Calculated properties

- bare Ni(111) surface, ordered monolayer of the sulfonic acid C12H26O3S (R-SO3H → RSO3* + ½ H2, R = dodecyl), 3.21 molecules per nm², 1 per cell: optB88-vdW on rev-vdW-DF2 geometries (remark: not checked against measurements) grafting energy per molecule from the vapour onto the ungrafted surface (favourable when negative) -2.53 eV
- near-interface S vacancy complexed with 2 H atoms at a-HfO2/monolayer MoS2, 1.5 Å into the monolayer MoS2 from interface 1: TASK (remark: one site in one model; the passivant doesn't stay bonded at the defect; its depth differs with its charge; a broken-symmetry spin state; the same calculation in HSE06 missed its lab check) Et − EV (+2/+1, ML MoS2) 1.22 eV
- H-terminated AlN(0001) apart from the reaction site, reaction GaCl(g) + NH2* → NH(GaHCl)* (insertion in a surface bond) at a surface Al atom, H on three top atoms in four, a neighbouring Al bears H, 1.00 nm² cell: r2SCAN+rVV10 (remark: the surface rearranged as it relaxed) zero-point energy correction to the activation energy from the adsorbed state -0.19 eV, change in the transition-state energy on including ZPE, versus separated reactants -0.16 eV, change in zero-point energy on adsorption, before reaction 0.03 eV
- non-crystalline In-Ga oxide of metal composition In:Ga = 1:2, In atom (with a share of the trapped electrons; neighbours O at 2.11, 2.23, 2.27 and 2.30 Å; nearest metal In at 2.82 Å; 4.13 Å from the defect) at interstitial H (charge -1; as a hydroxyl; nearest metals Ga at 2.5 Å, Ga at 2.6 Å, In at 2.7 Å, In at 3.2 Å and Ga at 3.2 Å): r2SCAN ΔSCF (remark: not checked against measurements; a learned potential made the glass; metals trap two of the electrons, and in HSE06 such forms are almost never as stable as charge +1; without the cell's charged background, about 0.2 eV higher per unit of positive charge) In 3d chemical shift in binding energy, referenced to the average of all In sites in the defect-free film -0.38 eV
- Q³ α-cristobalite SiO2(101) surface (4.9 SiOH nm⁻²), band of the bend of CH bonded to two C and Hf (the 6th highest in wavenumber of 7 such; one mode per cell) at the reacting site after the step O-H* + Hf(MeCp)2Me(OMe) → O-Hf(MeCp)Me(OMe)* + MeCpH, 1.6 nm² cell: rev-vdW-DF2 (remark: not checked against measurements; the product may have lower forms) absolute IR intensity A per cell (E-field perpendicular to the surface) 14 km/mol
- amorphous Ga-Zn oxide (Ga:Zn = 1:1), O atom (bonded to 2 Ga and 2 Zn; to 2 Ga and 1 Zn without the defect; 2.81 Å from the defect) at an O vacancy (charge +2; the missing O was bonded to 4 Zn; nearest metals Zn at 1.8 Å, Zn at 2.1 Å, Zn at 2.4 Å, Zn at 2.5 Å and Ga at 3.0 Å): r2SCAN meta-GGA (remark: not checked against measurements; a learned potential made the glass; without the cell's charged background, about 0.2 eV higher per unit of positive charge; with the core hole its sign may differ) initial-state O 1s core-level binding energy shift relative to the O average in the defect-free film 0.35 eV, initial-state O 1s core-level shift (CLS) from the same atom's binding energy in the pristine structure 0.45 eV
- Au in #225, dissolved Be: optB86b-vdW on r2SCAN geometries (remark: the same calculation in r2SCAN missed its lab check on differences between solutes) activation energy for vacancy-mediated diffusion at equilibrium, referenced to the most stable site 0.63 eV
- a-In–Ga–Zn–O with cation ratio In:Ga:Zn = 1:1:4, O atom (bonded to 1 In, 1 Ga and 2 Zn; 3.54 Å from the defect) at an O vacancy holding two H (charge +2; as one H on metal and a hydroxyl; the missing O was bonded to 2 In and 2 Zn; nearest metals In at 1.9 Å, Zn at 2.1 Å, Zn at 2.2 Å, Ga at 3.1 Å and In at 3.2 Å): HSE06 on r2SCAN geometries (remark: such values missed their lab check; a learned potential made the glass) ¹⁷O quadrupolar coupling constant C_Q 2.07 MHz
- a-In–Ga–Zn–O with cation ratio In:Ga:Zn = 1:2:1, O atom (bonded to 2 Ga and 2 Zn; 3.07 Å from the defect) at an O vacancy holding two H (charge +2; as one H on metal and a hydroxyl; the missing O was bonded to 2 Ga and 1 Zn; nearest metals Ga at 1.6 Å, Zn at 2.7 Å, Ga at 2.8 Å, Ga at 2.8 Å and Ga at 3.1 Å): LAK on r2SCAN geometries (remark: such values missed their lab check; a learned potential made the glass) ¹⁷O quadrupolar coupling constant C_Q 3.84 MHz
- amorphous In-Ga-Zn oxide (In:Ga:Zn = 1:4:1), Zn atom (bonded to 4 O; 3.68 Å from the defect) at interstitial H (charge +1; as a hydroxyl; nearest metals Ga at 2.4 Å, Ga at 2.4 Å, Zn at 2.4 Å, Ga at 2.8 Å and Zn at 3.1 Å): HSE06 on r2SCAN geometries (remark: such values missed their lab check; a learned potential made the glass) electric quadrupole interaction constant C_Q(⁶⁷Zn) 28.6 MHz
- bare InAs(110), band of the umbrella of CH3 bonded to Si (3 modes per cell) at the reacting site after the step SiMe3(NMe2) → SiMe3* + NMe2*, 1.6 nm² cell: DFT (PBEsol) (remark: not checked against measurements; the product may have lower forms) absolute IR intensity A per cell (E-field perpendicular to the surface) 9.8 km/mol
- a Ga vacancy near the interface of pseudomorphic Al0.5Ga0.5N on GaN(0001), 4.1 Å into the Al0.5Ga0.5N from interface 1, the Ga face, (0001), of GaN against Al0.5Ga0.5N, at a site bonded to 4 N: HSE06 hybrid DFT (remark: one site in one model) net spin magnetic moment in charge state -3 0.00 μB, minimum N–N distance across the vacancy (q = -3) 3.54 Å
- germanium–germanium bond cleavage of GeH2(OH)–GeH3 by acid hydrolysis with H3O⁺ in water, modelling germanium, 3 further explicit waters, etchant at 1 mol/L, direct path with no adduct: LC-ωPBE-D3(BJ)/SMD//B3LYP-D4 (remark: this method missed its lab check; probably too high, as the hydronium must stay beside the bond) G(reactant complex) − G(separated reactants) at 25 °C 21.1 kJ mol⁻¹, Gibbs free energy of the TS relative to separated reactants, Ge-O formation with Ge-Ge cleavage and H transfer, at 25 °C 194.6 kJ mol⁻¹, relative Gibbs energy of the post-reaction complex (25 °C, separated reactants as zero) 22.1 kJ mol⁻¹
- amorphous HfO2 bearing 6.7 OH groups per square nanometer, N atom (bonded to 2 C and Zr; one of 2 alike) of intact adsorbed ZrCp(NMe2)3, coverage 0.84 per nm²: HSE06 ΔSCF on r2SCAN+rVV10 geometries (remark: not checked against measurements; one small patch, and a learned potential made the glass; a bond of the surface opens) core-electron binding-energy shift, N 1s, relative to N bonded to 2 C and Zr in ZrCp(NMe2)3 gas, averaged over 3 such sites -0.81 eV
- Si(100)-(2×1) with two Br atoms per dimer, one at each end, C atom (in C2H6Al; bonded to 3 H and Al; one of 2 alike) of reacted AlMe3 (split into C2H6AlBr (with Br from the slab, with no bond to the surface) and CH3 (on Si)), coverage 0.85 per nm²: r2SCAN ΔSCF on r2SCAN+rVV10 geometries (remark: its lab check passed, but had no case like this; other products may be lower) C 1s BE (vs. E_vac of the adsorbate-free surface, one-point calibration to experiment) 288.66 eV
- (0001) face of beta-Si3N4 bearing 6.0 chlorine atoms and 6.0 NH groups per square nanometer, etch step (*N)2(*NH)SiCl + HF(g) + H2O(g) → (*N)2SiClF + *NH2 + H2O(g) (HF breaking the Si-N back bond (to *NH), with H2O as the proton's relay), 1.50 nm² cell: r2SCAN+rVV10 (remark: this method missed its lab check on barriers; a lower path may exist; the path runs on past a lower adduct) activation energy from the adsorbed state 2.14 eV, transition state energy ETS referenced to the free reactants 1.39 eV, Ea,rev (from an intermediate) 1.18 eV
- V_O–H complex near the a-SiO2/a-InGaZnO4 interface, 3.1 Å into the amorphous InGaZnO4 from interface 2: r2SCAN meta-GGA (remark: one site in one model; not checked against measurements) binding energy (positive if bound) relative to interstitial H 6.0 Å into the amorphous InGaZnO4, Fermi level at the CBM of amorphous InGaZnO4 -0.09 eV
- bare anatase TiO2(101) slab, ordered monolayer of the phosphonic acid C11H23O3P (R-PO(OH)2 → RPO3H* + H*, R = undec-10-enyl, H* on a surface anion), 2.58 molecules per nm², 1 per cell: BEEF-vdW on rev-vdW-DF2 geometries (remark: not checked against measurements) grafting energy per molecule from the vapour onto the ungrafted surface (favourable when negative) -2.32 eV
- Si substituted at the Cu position in non-crystalline Cu50Zr50, mean over sites: RPBE on r2SCAN geometries (remark: not checked against measurements; a learned potential made the glass; only 1 site gave a value; sites were chosen for an easy hop of the host's atom) vacancy binding energy, Eb, with a neighbouring Cu vacancy (positive if attractive) -0.13 eV, Em into a neighbouring V_Cu 0.12 eV
- first transition state in the aqueous cleavage of the Si-O bond of SiH(GeH3)2-OH (a cluster model of SiGe) by OH⁻, 3 further explicit waters, etchant at 1 mol/L, associative path; at this point: Si-O forms: ωB97M-V/SMD//B3LYP-D4 WBI of the Si–O bond to the leaving group 0.74, IAO net charge q(Si) of the central atom 0.79 e, IAO atomic charge on the departing O atom -0.90 e, Si-O Wiberg bond order (forming bond) 0.12
- GaN(0001) with three OH and one H2O per four outermost Ga atoms, one on each, C atom (in C6H8N, which has no bond to the surface; bonded to 2 C and N) of reacted aniline (turned into C6H8N (with H from the slab, with no bond to the surface)), coverage 0.95 per nm²: PBEsol ΔSCF on r2SCAN+rVV10 geometries (remark: not checked against measurements; the slab has an unscreened polarization field; the surface is metastable, as it has a lower form; other products may be lower) C 1s XPS chemical shift with respect to aniline in the gas phase (C bonded to N and 2 C) -0.17 eV
- thermal ALD of Cu on Cu(111) from [Cu(Me-amd)]2, then Al(CH3)3, doses: 10 Pa for 2 s then 100 Pa for 10 s, with 5 s purges, Me-amd: N,N'-dimethylacetamidinate: a mean-field microkinetic model on rev-vdW-DF2 (worse than guessing on published processes) (remark: this model missed its lab check; the precursor already loosens a ligand as it lands; the model has no sink for the precursor's carbon, so any that stays limits growth; self-limited growth) net growth per cycle of copper at a deposition temperature of 100 °C 0.68 atoms/nm²
- GaP in F-43m, Si on P's site at the P core of the 90° Shockley partial, Burgers vector 1/6⟨112⟩, line along ⟨110⟩, glide plane (111), core structure: glide set, with the double-period reconstruction, one defect per 15.4 Å of line: r2SCAN meta-GGA shortest bond length of Si at the dislocation core in the -1 charge state 2.31 Å, net atomic charge of Si at the dislocation core from Löwdin population analysis, charge state -1 0.07 e, distance r from the core center, most stable site, charge state -1 0.6 Å, excess Voronoi cell volume in the defect-free core at its preferred segregation site (charge state -1) -0.3 %
- bare TiC(100), ordered monolayer of the phosphonic acid C6H7O3P (R-PO(OH)2 → RPO3H* + ½ H2, R = phenyl), 3.57 molecules per nm², 1 per cell: BEEF-vdW on rev-vdW-DF2 geometries (remark: not checked against measurements) grafting energy per molecule from the vapour onto the ungrafted surface (favourable when negative) -1.66 eV, work function of the bare surface 4.65 eV
- gaseous BHFCl, name: chlorofluoroborane: G0W0@ωB97X-D3(BJ)//ωB97X-D3(BJ) electron binding energy of occupied level 7, numbered downward from the highest with degenerate levels taken together 20.0 eV
- adsorbed HCHO on Rh(111) (cyclopentadienyl precoverage 1.9 nm⁻²), 1.57 nm² cell: optB88-vdW//rev-vdW-DF2 (remark: the same calculation in rev-vdW-DF2 missed its lab check on clean surfaces; the clean surface's cell may differ in width) change in E_ads with respect to the pristine surface (positive = less strongly bound) -0.02 eV
- low-density non-crystalline InGaZnO4 (mass density 5.53 g/cm³), O atom (bonded to 3 In and 1 Zn; 3.16 Å from the defect) at an O vacancy holding two H (charge 0; as two H on metals; the missing O was bonded to 3 In and 1 Ga; nearest metals Ga at 1.9 Å, In at 2.3 Å, In at 2.4 Å, In at 2.8 Å and Zn at 3.3 Å): r2SCAN meta-GGA (remark: such values missed their lab check; a learned potential made the glass; includes a lasting rearrangement of the glass) ¹⁷O quadrupolar coupling constant C_Q -1.80 MHz, η (EFG) 0.09
- Si3N4/Al0.25Ga0.75N structure with polar interfaces, Si atom (bonded to 4 N at 1.68 to 1.85 Å; 2.4 Å from the defect's centre; 1.6 Å into the amorphous Si3N4 from the interface at the N face (000-1) of Al0.25Ga0.75N) at an N vacancy (charge +3; 0.8 Å into the Al0.25Ga0.75N from the interface at the N face (000-1) of Al0.25Ga0.75N) in a stack: HSE06 hybrid DFT (remark: one small model of the interface) q_IAO(Si) in the ground state 1.47 e
- diamond(001) (2×1), H-covered apart from the site, reaction H(g) + F* → HF(g) (abstraction by a radical) at a surface C atom, a neighbouring C bears H, 1.01 nm² cell: transition-state theory on ωB97M-V//r2SCAN+rVV10 with a CCSD(T) cluster correction (remark: r2SCAN+rVV10 missed its lab check on barriers) log₁₀ of the rate of crossing the barrier from the gas, per free site, in s⁻¹, at p = 1 Torr and T = 700 °C -1.0, log₁₀ of the rate of crossing the barrier from the gas, per free site, in s⁻¹, at p = 1 Torr and T = 900 °C 0.2, log₁₀ of the rate of crossing the barrier from the gas, per free site, in s⁻¹, at p = 1 Torr and T = 1100 °C 1.0
- reaction Al(N(CH3)2)(iPr-amd)* → Al(iPr-amd)* + N(CH3)2* on Al/Cu-terminated θ-CuAl2(101), iPr-amd: N,N'-diisopropylacetamidinate: r2SCAN+rVV10//rev-vdW-DF2 (remark: the same calculation in rev-vdW-DF2 missed its lab check) transition-state energy relative to the adsorbed reactant 0.84 eV
- CH3CH2OH* dissociation into CH2CH2OH* + H* on the Ru(0001) surface at an acac coverage of 2.5 nm⁻², 1.59 nm² cell, acac: acetylacetonate: r2SCAN+rVV10//rev-vdW-DF2 (remark: not checked against measurements) reaction energy for separately adsorbed reactants and products 0.37 eV
- Si-N bond-breaking step in wet etching of SiCN (modeled by the SiF3-N(CH3)2 cluster) by liquid water, 3 further explicit waters, in pure water, associative path: ωB97M-V/SMD//B3LYP-D4 (remark: this method missed its lab check) electronic energy of the pre-reaction complex with respect to the separated reactants -22.1 kJ mol⁻¹, ΔE‡_el (separated reactants → TS1, Si-O bond formation) -9.8 kJ mol⁻¹, electronic energy of intermediate 1 (adduct) referenced to the infinitely separated reactants -27.8 kJ mol⁻¹, electronic energy of the second intermediate (adduct) relative to the isolated reactants -32.5 kJ mol⁻¹, E_rel of TS3 (2 H transfers, electronic energy, zero at isolated reactants) -28.6 kJ mol⁻¹, IM3 adduct electronic energy (vs. free reactants) -117.4 kJ mol⁻¹